Ca₂Cu₆P₅ (Fmmm, no. 69), Hf on the Ca site (Hf_Ca), 1 of 4 replaced / PET-OMat-S (machine-learned potential) / substitution energy: 1.9 eV
S₂SeSiSnTe, 2D slab / PBE / theoretical band gap: 0.0 eV
N₂NbV (P-6m2, no. 187) / PET-OMat-S (machine-learned potential) / volume: 10 Å³ per atom
3R-NbS₂, 2D slab, 2L / rev-vdW-DF2 / density of states within about 0.2 eV of the Fermi level: 0.874 states/eV per atom
Ge3C (P-3m1), Sb substituting for Ge (next to 4 Ge), 1 in 24 / PBE+D3(BJ) (remark: doubtful: it includes the strain energy of another functional's geometry) / substitution energy: 1.4 eV
AlIn₂N₄Sc (Pmmm, no. 47) / PBEsol (remark: doubtful: the cell and its end members may not have kept one structure) / energy of mixing from Sc3AlN4 and In3AlN4 in the Pmmm structure: 58.58 meV/atom
Mg6S5Se (P3m1), As substituting for Se, 1 in 4 / PBE (remark: doubtful: it includes the strain energy of another functional's geometry) / substitution energy: 2.8 eV
Ru2GeSi, (100) film, about 10 Å thick, with Pb for the outermost Ge / r2SCAN / work function: 4.1 eV
ZrTi4N5 (Immm), (001) surface, 7.6 Å film / PBE / mean distance to the nearest neighbour: 2.030 Å / distance between the film's outermost nuclei: 6.066 Å / shortest distance between two atoms: 1.980 Å
C (Fd-3m), (110) surface, 6.3 Å film, hydrogen-capped / PBE / electron affinity: 1.0 eV
As₂AuBa₂Pt(11-20) (P-6m2, no. 187), 4.5 Å slab / PBE / surface energy: 0.6 J/m²
NiPdSi₂(100) (Pmn2₁, no. 31), 5.1 Å slab / PBEsol (remark: doubtful) / density of states within about 0.2 eV of the Fermi level: 0.378 states/eV per atom